First-principles data

r2SCAN+rVV10 gives LaCeI5 (P21/m) a ΔH_f of -1.69 eV per atom. r2SCAN predicts that MnP-type rhodium monosilicide has a ΔH_f of -0.85 eV per atom. Measurements on RhSi (P213) find a formation enthalpy of -122.17 kJ/mol. r2SCAN predicts that Mg3In6Sn2 (P1) has a ΔH_f of -0.01 eV per atom. r2SCAN predicts that Cu₃GeO₄ (Pmn2₁, #31) has a ΔH_f of -0.95 eV per atom. r2SCAN predicts that the Tc-Pd compound Tc₃Pd (P6₃/mmc, #194) has a ΔH_f of -0.09 eV per atom. r2SCAN predicts that the Cr-Co-Ir compound CrCoIr₂ (Pmm2, #25) has a ΔH_f of -0.07 eV per atom. r2SCAN+rVV10 gives rubidium vanadium phosphide (Rb₆VP₄) (P6₃mc, #186) a ΔH_f of -0.49 eV per atom. r2SCAN predicts that the Y-Pd-Au compound YPd₃Au₉ (C2/m, #12) has a ΔH_f of -0.27 eV per atom. r2SCAN predicts that the Au-Zn-Sn compound Au₆Zn₁₂Sn (R3̄m, #166) has a ΔH_f of -0.12 eV per atom. r2SCAN gives the Rh-Ir-Pd compound Rh₆IrPd (C2/m, #12) a ΔH_f of 0.02 eV per atom. r2SCAN gives Ti3Ru4Sn (Pmmm) a ΔH_f of -0.70 eV per atom. r2SCAN predicts that potassium calcium neptunium oxide (K₂Ca₂NpO₆) (C2/m, #12) has a ΔH_f of -2.88 eV per atom. r2SCAN gives InCm₂SbO₇ (Imma, #74) a ΔH_f of -2.62 eV per atom. r2SCAN predicts that francium rhodium hydride (FrRhH₄) (C2/c, #15) has a ΔH_f of -0.20 eV per atom. r2SCAN gives the Ca-Cu-Al compound Ca₃Cu₄Al₂ (C2/m, #12) a ΔH_f of -0.26 eV per atom. r2SCAN gives the Pd-Pt compound Pd₄Pt (R3̄m, #166) a ΔH_f of -0.01 eV per atom. r2SCAN+U predicts that barium chromium fluoride (BaCrF₄) (C2/m, #12) has a ΔH_f of -3.44 eV per atom. r2SCAN+rVV10 gives rubidium sodium zinc telluride (RbNaZnTe₂) (C2/c, #15) a ΔH_f of -0.92 eV per atom. r2SCAN+rVV10 gives silver magnesium gallium telluride (AgMg₂GaTe₄) (I4̄2m, #121) a ΔH_f of -0.65 eV per atom. r2SCAN gives TiVRu (P3m1) a ΔH_f of -0.49 eV per atom. r2SCAN+U+rVV10 predicts that rubidium lithium cobalt bromide (Rb₂LiCoBr₆) (P3̄m1, #164) has a ΔH_f of -1.31 eV per atom. r2SCAN predicts that the Ca-La-Ir compound CaLa₅Ir₄ (C2/m, #12) has a ΔH_f of -0.66 eV per atom. r2SCAN gives the Zn-Al compound Zn₅Al₂ (P4/mbm, #127) a ΔH_f of 0.08 eV per atom. r2SCAN predicts that the Cr-Zn compound CrZn₆ (Fm3̄m, #225) has a ΔH_f of 0.01 eV per atom.